First-principles data

- In$_{2}$B$_{3}$N$_{5}$ (Imm2), C$_\text{N}$ (site 1 of 3), 10% C doping: GGA-PBEsol (remark: doubtful) net spin moment of the cell 0.301 μB, largest spin moment on one atom 0.059 μB
- CuPt-ordered In2PAs (R3m), Pb substituting for In (next to 1 As and 3 P), 1 in 14: GGA-PBEsol (remark: doubtful) net spin moment of the cell 0.231 μB, largest spin moment on one atom 0.020 μB
- SrPbTi$_{2}$O$_{6}$ (P4mm), Ta$_\text{Ti}$, 25% Ta doping: LDA+U (remark: doubtful) net spin moment of the cell 0.943 μB, largest spin moment on one atom 0.215 μB
- Sn2SiGe3 (P3m1), In substituting for Sn (next to 4 Sn), 1 in 12: r²SCAN (remark: doubtful) net spin moment of the cell 0.000 μB, largest spin moment on one atom 0.000 μB
- H4FeMnO4 (P2/m), Cu substituting for Mn, 1 in 4: rVV10 (remark: not the ground state) net spin moment of the cell 32 μB, largest spin moment on one atom 4.177 μB
- YN (P6$_{3}$/mmc), O$_\text{N}$, substituted fraction x = 1/24: r2SCAN+rVV10 (remark: doubtful) net spin moment of the cell 0.000 μB, largest spin moment on one atom 0.000 μB
- ordered Sc$_{0.5}$Al$_{0.5}$N (R3m), Al$_\text{i}^{0}$, 28-atom supercell: SCAN net spin moment of the cell 0.925 μB, largest spin moment on one atom 0.203 μB
- open-framework Si (Si24), V$_\text{Si}^{0}$ (site 2 of 3), 36-atom supercell: r²SCAN net spin moment of the cell 2 μB, largest spin moment on one atom 0.209 μB
- tetragonal CsAuCl3 (I4/mmm), Zn substituting for Au (4-fold site), 1 in 6: GGA-PBE (remark: doubtful) net spin moment of the cell 1 μB
- RbAu (Pm$\bar{3}$m), Pt$_\text{Au}$, 25% Pt doping: GGA-PBEsol (remark: doubtful) net spin moment of the cell 0.407 μB, largest spin moment on one atom 0.305 μB
- ordered Sc$_{0.5}$Ga$_{0.5}$N (R$\bar{3}$m), Ge$_\text{Ga}$, substituted fraction x = 1/7: HSE (remark: doubtful) net spin moment of the cell 0.250 μB, largest spin moment on one atom 0.050 μB
- anhydrite (CaSO$_{4}$) (Cmcm), V$_\text{S}^{0}$, 36-atom supercell: LDA net spin moment of the cell 6 μB, largest spin moment on one atom 1.429 μB
- Ni3Pb2S2 (R-3m), Sn substituting for Pb (site 2 of 2), under -1.5% of biaxial strain in the (0001) plane, 1 in 8: GGA-PBE (remark: doubtful: the moment doesn't fit the electron count, so bands are partly filled on this k-mesh) net spin moment of the cell 0.701 μB, largest spin moment on one atom 0.053 μB
- beta-Ge3N4 (P63/m), C substituting for N (site 1 of 2), 1 in 24: GGA-PBEsol net spin moment of the cell 1 μB, largest spin moment on one atom 0.410 μB
- zircon-type BiVO$_{4}$, v$_\text{V}^{0}$, 36-atom supercell: PBE+U net spin moment of the cell 1 μB, largest spin moment on one atom 0.282 μB
- rock-salt ScN, V$_\text{Sc}^{0}$, 32-atom supercell: GGA-PBEsol (remark: doubtful) net spin moment of the cell 1 μB